Task: estimate the PBEsol ΔSCF on r²SCAN+rVV10 geometries result for an Al atom (bonded to 2 C and Cl, and to O of the surface) of intact adsorbed AlMe2Cl on bare, unpassivated amorphous Al$_2$O$_3$ (coverage 0.90 per nm²) (remark: its lab check passed, but had no case like this; one small patch, and a learned potential made the glass; at best metastable, as a reacted form is lower).
Answer: Al 2p3/2 core-level shift with respect to the substrate line -0.76 eV